Simulation summary

NbTaO₅ [Pm], [001] axis strained uniaxially by +1.5% / PBE / theoretical energy band gap: 1.9 eV
Sn₂GePb [Pmm2] / PBE / v_t (polycrystal): 1.750 km s⁻¹ / Debye temperature derived from elastic moduli: 176.9 K
InCu7O4 [P2/m], -3% uniaxial strain along [001] / PBE / unit-cell edge length a: 4.503 Å / b-axis lattice constant: 6.000 Å / lattice parameter c: 6.629 Å / ρ: 5.858 g/cm3 / mean NN distance: 1.915 Å / shortest bond length from In to its first coordination sphere: 2.462 Å
half-Heusler TiPtGe [F-43m] / WC / electron band mass: 0.54 m_0